DFT results

crystal, symmetry, theory, magnetic moment per atom [μB per atom]
CrAl, Fd-3m, HSE06, 0.0
tetragonal Sb2RuFeO6, P4/mmm, r2SCAN, 0.6